Simulation summary

Crystal & Symmetry & Case & Method & Remark & Result & expt. \\
\hline
HgTl2SnI4 & C2/m & - & GGA-PBEsol & doubtful & average high-frequency dielectric constant 8.429; directionally averaged long-wavelength refractive index 2.903 & - \\
Cs$_2$Mg$_2$PAs & No. 99 & - & GGA-PBEsol & doubtful & average high-frequency dielectric constant 7.088; directionally averaged long-wavelength refractive index 2.662 & - \\
zincblende BP & - & - & GGA-PBEsol & - & average high-frequency dielectric constant 9.336; directionally averaged long-wavelength refractive index 3.055; Δn (n$_e$ − n$_o$) 0.000 & electronic permittivity 8.6 (zincblende), refractive index 3.34 (at 458 nm, 298 K, Brewster angle) \\
Cu$_2$ZnI$_3$Cl & No. 8 & - & GGA-PBEsol & - & average high-frequency dielectric constant 5.463; directionally averaged long-wavelength refractive index 2.337 & - \\
Ca2SnGeSe4 & P2/m & -0.75% biaxial strain in the (001) plane & r2SCAN meta-GGA & doubtful & average high-frequency dielectric constant 9.142; directionally averaged long-wavelength refractive index 3.024 & - \\
BaB$_2$SnO$_6$ & No. 148 & - & r2SCAN meta-GGA & - & average high-frequency dielectric constant 3.044; directionally averaged long-wavelength refractive index 1.745; Δn (n$_e$ − n$_o$) -0.102 & - \\
magnesium tantalum nitride Mg$_2$TaN$_3$ & No. 12 & - & r2SCAN meta-GGA & - & average high-frequency dielectric constant 7.301; directionally averaged long-wavelength refractive index 2.702 & - \\
Cd3MgS2Se2 & R3m & - & GGA-PBEsol & doubtful & average high-frequency dielectric constant 6.309; directionally averaged long-wavelength refractive index 2.512 & - \\